First-principles data

NaAuSe₂(0 1 0) slab (space group P2₁/c, no. 14), 12.5 Å thick film | rMS-RPBEl | ionization potential (IP): 4.76 eV
Ca₂O₂Cl₃(0 1 0) slab (space group C2/m, no. 12), 8.0 Å thick film | PBEsol | ionization potential (IP): 6.17 eV
V₂MoO₆(1 0 1) slab (space group P4₂/mnm, no. 136), 8.1 Å thick film | PBEsol | ionization potential (IP): 5.55 eV
TlGeSbBr₆(112̄0) slab (space group P312, no. 149), 10.7 Å thick film | N12 | ionization potential (IP): 6.09 eV
BiSb₅Se₆Te₃ (space group Cm, no. 8), two-dimensional (2D) nanosheet, 2 monolayers | rVV10 | ionization potential (IP): 5.46 eV
RbHgBr3 (space group C2/m), (001) surface, 20.4 Å film | PBEsol | ionization potential (IP): 6.30 eV
InCrS3 (space group Cmc21), sheet, 1 layer | HSE06 | ionization potential (IP): 6.88 eV
NaAg₂Cl₃(1 1 0) slab (space group I4/mmm, no. 139), 11.0 Å thick film | r²SCAN-L | ionization potential (IP): 5.54 eV
LiInSi₂O₆ pyroxene(0 0 1) slab, 5.1 Å thick film | HSE06 | ionization potential (IP): 7.03 eV
BaAgSbSe₃(0 0 1) slab (space group P2₁/m, no. 11), 9.0 Å thick film | optPBE-vdW | ionization potential (IP): 5.52 eV
HgPb₂Br₄(1 1 0) slab (space group C2/m, no. 12), 4.2 Å thick film | r2SCAN | ionization potential (IP): 6.64 eV
ordered Ga₀.₄Al₀.₆Sb(1 0 0) slab (space group I4̄m2, no. 119), 6.5 Å thick film | HISS | ionization potential (IP): 5.39 eV
LaPSe(1 1 0) slab (space group Pnma, no. 62), 10.3 Å thick film | PBEsol | ionization potential (IP): 3.80 eV
KAsF6 (space group C2/m), (001) surface, 12.6 Å film | HSE12 | ionization potential (IP): 11.81 eV
CdZn2Te3 (space group Cmc21), (100) surface, 6.6 Å film | LDA | ionization potential (IP): 5.78 eV
Sn₃Pt₂S₁₀ (space group C2/m, no. 12), two-dimensional (2D) nanosheet, layer count 1 | r²SCAN+D3(BJ) | ionization potential (IP): 6.68 eV
Te₂SeO₇, vanadium on the Te site in a sheet, 1/8 substitution | mBEEF | ionization potential (IP): 7.74 eV
Cs₂IrCl₄Br₂(1 0 0) slab (space group I4/mmm, no. 139), 14.8 Å thick film | HSE06 (remark: doubtful: the cells may be in different spin or electronic states, so their differences needn't come from the stated change) | ionization potential (IP): 7.07 eV
Nb₂Te₃(1 1 0) slab (space group P2₁/m, no. 11), 9.5 Å thick film | HSE06 (remark: doubtful: this k-mesh is coarse for a metal) | ionization potential (IP): 4.06 eV
Mg₂CdZnTe₄(112̄0) slab (space group R3m, no. 160), 9.0 Å thick film | optB88-vdW | ionization potential (IP): 5.67 eV
As₂O₃, two-dimensional (2D) nanosheet | HLE17 | ionization potential (IP): 7.74 eV
Cu2SnBr6 (space group R-3), sheet, 1 layer | LDA | ionization potential (IP): 6.09 eV
HgI₂, Cd on the Hg site in a sheet, 1/8 substitution | PBEsol | ionization potential (IP): 6.38 eV
beta-KBH₄(0 0 1) slab, 9.8 Å thick film | HSE06 | ionization potential (IP): 7.56 eV